First-principles data

hafnium zirconium oxide HfZrO4 [Pc, no. 7], oxygen vacancy (V(O)), polar orthorhombic phase, Hf and Zr in alternate (001) planes, charge +1, spin 1/2, on the O site with 1 Hf and 2 Zr at a mean 2.11 Å, about C1 symmetry by r2SCAN on HSE06 geometries -> net unpaired spin on all hafnium atoms combined 0.20 electrons, net unpaired spin on all oxygen atoms combined 0.36 electrons, net unpaired spin on all zirconium atoms combined 0.44 electrons
monoclinic HfO2 [P21/c], Si on Hf's site next to a vacancy of O, charge +1, spin 1/2, on the O site with 3 Hf at a mean 2.08 Å, about C1 symmetry by HSE06 (remark: this charge is never the stable one) -> net unpaired spin on all hafnium atoms combined 0.64 electrons, net unpaired spin on all oxygen atoms combined 0.35 electrons, net unpaired spin on all silicon atoms combined 0.01 electrons
hafnon (HfO4Si), complex of the oxygen vacancy and the silicon vacancy (V(O)–V(Si)), charge -3, spin 1/2, about Cs symmetry by DD-PBE0 on HSE06 geometries -> net unpaired spin on all hafnium atoms combined 0.66 electrons, net unpaired spin on all oxygen atoms combined 0.32 electrons, net unpaired spin on all silicon atoms combined 0.02 electrons